Calculations on an O atom (bonded to 2 Ga and 1 Zn; to 2 Ga and 2 Zn without the defect; 2.24 Å from the defect) at an O vacancy (charge +2; the missing O was bonded to 2 Ga and 1 Zn; nearest metals Zn at 1.8 Å, Ga at 2.2 Å, Ga at 2.3 Å, Zn at 2.9 Å and Zn at 3.4 Å) in a-InGaZnO4 with r2SCAN (remark: such values missed their lab check; a learned potential made the glass) yield a nuclear quadrupole coupling constant C_Q of ¹⁷O of 5.30 MHz and a quadrupole asymmetry parameter η of 0.15.